Computed values

- Sb4SeS3I4 (Pm, no. 6): PET-MAD-S 1.6+D3(BJ) (machine-learned potential) atomic volume 30.5 Å³ per atom
- NaCl-type CrTe, (001) surface plane, 8.6 Å film: r2SCAN+rVV10 WF 4.01 eV
- Ni2TlS2 (I4/mmm, no. 139): DFT-r2SCAN density of states N(E) averaged over approximately E_F ± 0.4 eV 0.904 states/eV per atom
- CuAu-ordered CuInSe2, neutral In monovacancy, 32-atom cell, from the pure elements: DFT-PBEsol formation energy E_f 2.44 eV